Calculated properties

Q: What does DFT-PBEsol give for the (10-10) surface of NaHg2 (P6/mmm) (13.4 Å film)?
A: The work function φ is 3.9 eV.

Q: What does DFT-r2SCAN give for a P substitutional on O (next to 2 Ti) in Ba2TiNbO6 (Cmmm) (1 of 18 replaced)?
A: The length of lattice vector a is 8.138 Å, the b is 8.131 Å, the c lattice constant is 4.191 Å, the average nearest-neighbor distance at the 2-coordinate dopant site is 2.283 Å and the ΔV/V (per-atom volumes) is 4.335 %.

Task: estimate the MACE-MPA-0 (machine-learned potential) result for S substituting for N in zinc-blende MnN (F-43m) (1 in 16).
Answer: ΔE_sub 0.2 eV

Q: What does r2SCAN+rVV10 give for CoRu (1 1 0) (P4/mmm) (7.2 Å thick film)?
A: The electronic density of states near the Fermi level (within about 0.2 eV) is 1.214 states/eV per atom and the spin polarization around the Fermi energy is -4.59 %.

Q: What does DFT-PBE give for GeSi4C (0 1 0) (Imm2) (5.4 Å thick film)?
A: The electronic density of states near the Fermi level (within about 0.2 eV) is 0.461 states/eV per atom.

Q: What does DFT (LDA) give for the (0 0 1) surface plane of vanadium dioxide(R) (4.3 Å thick film)?
A: The electronic density of states near the Fermi level (within about 0.2 eV) is 0.414 states/eV per atom, the spin polarization around the Fermi energy is 96.56 % and the maximum local spin moment is 0.899 μB.

Q: What does DFT (LDA) give for neutral In on the Sb site in ordered Sb0.5As1.5In (P-6m2) (pure-element reservoirs, 24-atom supercell)?
A: The energy of formation is -0.3 eV.

Q: What does SevenNet-l3i5 (machine-learned potential) give for ordered MgSi0.5Ge0.5O3 (Cm)?
A: The average volume per atom is 11 Å³/atom.

Task: estimate the WC result for the (001) surface of MnFe2CoNi2 (P2/m) (18.3 Å film).
Answer: work function φ 4.7 eV

Task: estimate the DFT-PBE result for Ga2AlSb3 (P3m1).
Answer: length of lattice vector a 4.382 Å and c lattice constant 21.68 Å

Task: estimate the PET-OMat-S (machine-learned potential) result for tungsten digermanide (0 0 1) (I4/mmm) (8.3 Å thick film).
Answer: surface energy σ 1.3 J/m2

Q: What does DFT-PBEsol give for Na3Cl2I (P-3m1)?
A: The average electron effective mass is 0.36 m_e.

Task: estimate the DFT (LDA) result for the (0001) surface of hcp Ni (P63/mmc) (4.0 Å film).
Answer: electronic density of states near the Fermi level (within about 0.2 eV) 1.921 states/eV per atom, spin polarization around the Fermi energy -80.25 % and maximum local spin moment 0.633 μB

Q: What does DFT-PBE give for tin diselenide (I-42d)?
A: The length of lattice vector a is 6.299 Å, the c lattice constant is 10.46 Å, the ρ_calc is 4.426 g/cm³, the average distance from each atom to its closest neighbor is 2.576 Å and the minimum interatomic distance is 2.576 Å.
When SnSe2 (trigonal, P-3m1) is measured, the density is 6.01 g/cm³.

Task: estimate the rSCAN result for wurtzite mercury sulfide (11-20) (8.3 Å thick film).
Answer: E_vac − E_VBM 6.0 eV
Experiment gives HgS (phase not stated) an ionisation energy of 5.9 eV (photoelectric threshold).

Q: What does WC give for ordered HgS0.8Se0.2 (1 0 0) (I-4m2) (4.2 Å thick film)?
A: The conduction band minimum below the vacuum level is 4.0 eV.

Task: estimate the MACE-MPA-0 (machine-learned potential) result for a neutral missing N atom (site 3 of 4) in α-silicon nitride (28-atom supercell, N-rich conditions).
Answer: energy of formation 4.8 eV

Task: estimate the optB88-vdW result for a two-dimensional (2D) nanosheet of GeBi2Te4 (R-3m) (2-layer slab).
Answer: E_vac − E_VBM 5.2 eV

Task: estimate the DFT-r2SCAN result for the (001) surface of Ni3In2Bi2 (C2/m) (15.4 Å film).
Answer: electronic density of states near the Fermi level (within about 0.2 eV) 0.468 states/eV per atom

Q: What does DFT (LDA) give for the (11-20) surface of NiTeSe (P3m1) (7.4 Å film)?
A: The electronic density of states near the Fermi level (within about 0.2 eV) is 0.634 states/eV per atom.

Task: estimate the DFT-PBE result for ordered In0.5Ga0.25Al0.25N (11-20) (P3m1) (8.4 Å thick film).
Answer: E_vac − E_VBM 5.3 eV

Q: What does DFT-PBEsol give for the (110) surface of zinc-blende ScN (F-43m) (8.6 Å film)?
A: The surface energy σ is 1.7 J/m2.

Task: estimate the optB88-vdW result for ordered Hf0.5Ti0.5O2 (0 1 0) (Pc) (10.5 Å thick film).
Answer: conduction band minimum below the vacuum level 5.1 eV

Q: What does HSE06@PBE give for ordered Sn0.5Ge0.5O2 (0 0 1) (P21/c) (9.9 Å thick film)?
A: The calculated minimum vertical band gap is 2.059 eV.

Q: What does MEAM (force field) give for Pd2Ni3 (C2/m)?
A: The average volume per atom is 13 Å³/atom.

Q: What does PET-OMat-S (machine-learned potential) give for Mo2SiGe (P21)?
A: The average volume per atom is 15 Å³/atom.

Q: What does DFT-PBE give for a P substitutional on Si (next to 1 Ge and 3 Si) in ordered Ge0.25Si0.75 (Cmcm) (1 of 24 replaced)?
A: The calculated largest eigenvalue gap in the neighborhood of the Fermi level is 0.410 eV and the calculated HOMO-LUMO energy gap ΔE_HL is 0.000 eV.

Task: estimate the DFT-r2SCAN result for an Al substitutional on Cd in CdSiCTe (R3m) (1 of 7 replaced).
Answer: ΔE_sub -1.9 eV

Q: What does MACE-MPA-0 (machine-learned potential) give for ordered Sn1.5Ge1.5PN3 (P-6)?
A: The average volume per atom is 18 Å³/atom.

Q: What does DFT-PBE give for B1 zinc oxide (0 0 1) (6.4 Å thick film)?
A: The conduction band minimum below the vacuum level is 4.6 eV.
Measurements on ZnO (P63mc) find an electron affinity of 4.35 eV (approximate).

Task: estimate the DFT-PBE result for a neutral missing Mg atom (10-fold site) in Mg4AlSb (R-3m) (pure-element reservoirs, 24-atom supercell) (remark: doubtful: it includes the strain energy of another functional's geometry).
Answer: energy of formation 1.0 eV

Task: estimate the MACE-MPA-0 (machine-learned potential) result for Ti3Ta3Al2C4 (P3m1).
Answer: bulk modulus B_0 208 GPa